Simulation summary

bare amorphous HfO2 substrate, C atom (in C5H7O2; bonded to H and 2 C) of reacted acetylacetone (enol) (split into C5H7O2 (on Hf) and H (on O)), coverage 0.84 per nm² / PBEsol ΔSCF on r2SCAN+rVV10 geometries (remark: not checked against measurements; one small patch, and a learned potential made the glass; other products may be lower) / BE(C 1s) − BE(C 1s of C bonded to H and 2 C in Hacac gas) 0.13 eV
hydroxylated α-cristobalite SiO2(101) (single silanols, 4.9 OH/nm²), C atom (in C4H12N2Si; bonded to 3 H and N; one of 4 alike) of the adsorbed product of the step O-SiH(NMe2)2* + H → O-Si(NMe2)2* + H2 (earlier: SiH(NMe2)3 binds at O-H and loses NMe2 as HNMe2), coverage 0.61 per nm² / HSE06 ΔSCF on r2SCAN+rVV10 geometries (remark: not checked against measurements; the product may have lower forms) / ΔEB(C 1s) relative to gas-phase 3DMAS (C bound to 3 H and N) 0.00 eV
pristine α-Al2O3(1-102), C atom (in C5H7O2; bonded to H and 2 C) of reacted acetylacetone (enol) (split into C5H7O2 (on Al) and H (on O)), coverage 0.82 per nm² / PBEsol ΔSCF on r2SCAN+rVV10 geometries (remark: not checked against measurements; other products may be lower) / BE(C 1s) − BE(C 1s of C bonded to H and 2 C in Hacac gas) -0.58 eV